Simulation summary

1. VN(100) (Fm-3m)/CoSi2(110) (Fm-3m) interface: r2SCAN+rVV10 ideal work of separation 1.71 J m-2, minimum atom–atom distance between film and substrate 1.85 Å, ΔΦ (film relative to the substrate) -1.23 eV
2. SnO2(100) (P42/mnm)/ZrO2(001) (P42/nmc) interface: r2SCAN+rVV10 ideal work of separation 1.94 J m-2, minimum atom–atom distance between film and substrate 2.00 Å, potential step due to the interface dipole 0.675 eV